DFT results

At the PET-OMat-S (machine-learned potential) level, Au substituting for Ni in MnFePtNi (Imm2) (1 in 8) shows a ΔE_sub of 0.42 eV.
At the DFT-HSE06 level, a neutral Ru-on-Al antisite (site 2 of 2) in Ba₂RuAlO₆ (R-3m, No. 166) (periodic cell with 40 atoms) (remark: not the ground state) shows a computed HOMO-LUMO energy gap ΔE_HL of 0.922 eV, a total spin magnetic moment of the cell of 11 μB and a maximum local spin moment of 1.786 μB.
According to DFT-PBEsol, Hf₇PdN₈ (P1, No. 1) (dopant pair: middle) (remark: doubtful: a label or description may not fit the structure that was computed) has a shortest Pd···Pd pair distance d_min of 2.696 Å.
According to HISS, a two-dimensional structure of ZrSn₂S₄Se₂ (C2/m, No. 12) (thickness 1 layer) has a VBM depth below vacuum of 7.17 eV.